the (100) monoclinic Pb4SnSe5 surface [C2/m] (film 12.4 angstroms in thickness) was studied in r2SCAN+rVV10, where its γ_surf equals 0.52 J m-2. the (110) cubic RhPdAgIn surface [F-43m] (film 9.0 angstroms in thickness) was studied in GGA-PBEsol, where its γ_surf equals 1.47 J m-2. the (11-20) hexagonal HfZrAsP surface [P-6m2] (film 9.2 angstroms in thickness) was studied in PET-OMat-S (machine-learned potential), where its γ_surf equals 1.58 J m-2. The (100) surface of Sr2CuO2ClBr [I4mm] (3.9 Å film) was studied in r2SCAN meta-GGA, where its γ_surf equals 0.75 J m-2. Within GGA-PBEsol, the (110) cubic DyHg surface [Pm-3m] (film 5.2 angstroms in thickness) is found to have a γ_surf of 0.81 J m-2. the (010) orthorhombic ordered Sc0.5In0.5N surface [Pmc2_1] (film 12.2 angstroms in thickness) was studied in DFT-LDA (remark: doubtful: it includes the strain energy of another functional's geometry), where its γ_surf equals 1.43 J m-2. Within vdW-DF2, the (110) surface of Mg2PtSn [P4/mmm] (8.9 Å film) is found to have a γ_surf of 0.59 J m-2. the (010) monoclinic Sr2PbSnO6 surface [P2_1/c] (film 11.8 angstroms in thickness) was studied in r2SCAN meta-GGA, where its γ_surf equals 1.19 J m-2. Within r2SCAN meta-GGA, the (100) orthorhombic Cs2RbI3 surface [Immm] (film 10.6 angstroms in thickness) is found to have a γ_surf of 0.16 J m-2. The (100) surface of Ga5PAs4 [Imm2] (7.9 Å film) was studied in PBEsol+D3(BJ) (remark: doubtful: it includes the strain energy of another functional's geometry), where its γ_surf equals 1.04 J m-2. the (10-11) rhombohedral La6Al7 surface [R-3m] (film 14.9 angstroms in thickness) was studied in r2SCAN meta-GGA, where its γ_surf equals 1.03 J m-2. The (010) surface of SrAu2Sn2 [P21/m] (9.2 Å film) was studied in HSE06 hybrid DFT (remark: doubtful: it includes the strain energy of another functional's geometry), where its γ_surf equals 0.65 J m-2. Within HSE12s, the (110) surface of Nb2CN [Cmc21] (8.2 Å film) (remark: doubtful: it includes the strain energy of another functional's geometry) is found to have a γ_surf of 2.76 J m-2. the (100) orthorhombic Sc3Ir2Cu surface [Cmmm] (film 6.8 angstroms in thickness) was studied in r2SCAN meta-GGA, where its γ_surf equals 1.65 J m-2. Within r2SCAN+rVV10, the (10-10) hexagonal ZrNi2Si surface [P6_3/mmc] (film 6.8 angstroms in thickness) is found to have a γ_surf of 3.00 J m-2. Within r2SCAN meta-GGA, the (010) monoclinic CdBiS2Cl surface [C2/m] (film 7.9 angstroms in thickness) is found to have a γ_surf of 0.34 J m-2. the (101) tetragonal Mn2Pd3 surface [I4/mmm] (film 9.0 angstroms in thickness) was studied in MACE-MPA-0 (machine-learned potential) (remark: not the ground state), where its γ_surf equals 1.67 J m-2. Within GGA-PBEsol, the (100) surface of In2STe2 [Imm2] (8.7 Å film) is found to have a γ_surf of 0.35 J m-2. Within TM, the (010) surface of Cu2TeSe3 [Cc] (17.1 Å film) (remark: doubtful: it includes the strain energy of another functional's geometry) is found to have a γ_surf of 0.31 J m-2. Within MACE-MPA-0 (machine-learned potential), the (010) orthorhombic Ca3Zn4 surface [Immm] (film 8.8 angstroms in thickness) is found to have a γ_surf of 0.73 J m-2. Within r2SCAN+D3(BJ), the (110) tetragonal MgLa2Y surface [P4mm] (film 5.2 angstroms in thickness) is found to have a γ_surf of 0.95 J m-2. Within vdW-DF-cx, the (100) orthorhombic CsGaH4 surface [Pnma] (film 14.8 angstroms in thickness) (remark: doubtful: it includes the strain energy of another functional's geometry) is found to have a γ_surf of 0.23 J m-2. the (11-20) rhombohedral CdZn4S2Se3 surface [R3m] (film 4.0 angstroms in thickness) was studied in r2SCAN meta-GGA, where its γ_surf equals 0.35 J m-2. Within HSE06 hybrid DFT, the (001) orthorhombic Ru5PdGa6 surface [Immm] (film 6.4 angstroms in thickness) (remark: doubtful: it includes the strain energy of another functional's geometry) is found to have a γ_surf of 2.05 J m-2.